DFT results

- Ca₈N₂Sb₂SeTe (Amm2, no. 38): MACE-MPA-0 (machine-learned potential) lowest zone-center optical phonon frequency (negative if imaginary) 71.49 cm^-1
- FKO₂Se (P2₁/m, no. 11), +0.8% uniaxial deformation along [100]: HSE06 hybrid DFT longest Se–X distance (X = first-shell neighbor) 1.633 Å, mean transverse normal strain -0.215 %